First-principles data

| Compound | Space group | Theory | Result |
|---|---|---|---|
| Ba1 Mo1 S4 | I4_1/a, no. 88 | r2SCAN meta-GGA | atomic volume 28.6 A^3/atom |
| KN3 (potassium azide) | R-3m, no. 166 | HSE06 hybrid DFT | computed lowest direct band-gap energy E_dir 5.763 eV; hole effective mass (harmonic mean over directions) 2.152 m_e |